hexafluoroacetylacetone (enol) adsorbed on amorphous HfO2 with 6.7 F per nm² (molecular adsorption, coverage 0.84 nm⁻²) was studied in r2SCAN+rVV10 (remark: one small patch, and a learned potential made the glass; the surface is metastable, as it has a lower form; a bond of the surface opens), where its net Bader charge on the adsorbate equals -0.21 e and its vacuum level shift on adsorption equals 0.22 eV.